Within GW (G0W0 from r²SCAN), B2 O6 Si1 Sr1 [P1] is found to have a calculated energy band gap of 8.75 eV. Co3 Fe1 Li1 S5 [P1] was studied in r²SCANh, where its calculated energy band gap equals 1.64 eV. Li2Fe2OSe3 [Pc] was studied in r²SCAN, where its calculated energy band gap equals 0.91 eV. Within HSE, LiThFeH5 [Imm2] is found to have a calculated energy band gap of 1.00 eV. Re3 W1 Zr2 [P6₃/mmc] was studied in GGA-PBE, where its calculated energy band gap equals 0.00 eV. Within HSE, stannane [I4₁/a] is found to have a calculated energy band gap of 6.27 eV. CsCoBr3 [P63/mmc] was studied in r²SCAN+rVV10, where its calculated energy band gap equals 1.18 eV. Within r²SCAN+rVV10, V3F8 [P2/m] is found to have a calculated energy band gap of 0.00 eV. F8 Li5 Na3 [F222] was studied in HSE, where its calculated energy band gap equals 9.89 eV. Ir2 Si2 Sm3 [Cmcm] was studied in r²SCAN (remark: 4f levels left out), where its calculated energy band gap equals 0.00 eV. Within r²SCAN+U, F3 Fe1 Mn1 O1 [P-42₁m] is found to have a calculated energy band gap of 1.60 eV. Within HSE, Ba1 Co1 H6 Rb1 [F-43m] is found to have a calculated energy band gap of 4.24 eV. C1 I2 Zr2 [P-3m1] was studied in HSE, where its calculated energy band gap equals 0.00 eV. calcite-type aluminum orthoborate [R-3c] was studied in an optimally tuned hybrid, where its calculated energy band gap equals 9.84 eV. Within r²SCAN, layered perovskite strontium pyroniobate [Cmc2₁] is found to have a calculated energy band gap of 3.21 eV. Experiment gives Sr2Nb2O7 (Cmc21) a band gap of 3.9 eV (layered perovskite). Within HSE06 with spin-orbit coupling, Tl3InCl6 [R-3] is found to have a calculated energy band gap of 4.00 eV. Li2 Lu1 O4 Sc1 [P2₁/m] was studied in DD-r²SCANH with spin-orbit coupling, where its calculated energy band gap equals 7.26 eV. S1 Te3 Zn4 [I-42m] was studied in DD-RSH-CAM with spin-orbit coupling, where its calculated energy band gap equals 2.46 eV. Within HSE, lutetium arsenate [I4₁/amd] is found to have a calculated energy band gap of 5.95 eV. H6 Na1 Ta1 W1 [F-43m] was studied in HSE, where its calculated energy band gap equals 1.60 eV. Within HSEsol, Au1 Cs1 Pd2 Se4 [C2/m] is found to have a calculated energy band gap of 1.42 eV. Within HSE, Ga1 Li1 N2 Sr1 [P3m1] is found to have a calculated energy band gap of 1.62 eV. Ag1 Br4 Cu1 [P4₂/m] was studied in r²SCAN+rVV10, where its calculated energy band gap equals 0.25 eV. F8 Mn1 Nb1 [Cmmm] was studied in r²SCAN+U+rVV10, where its calculated energy band gap equals 2.63 eV.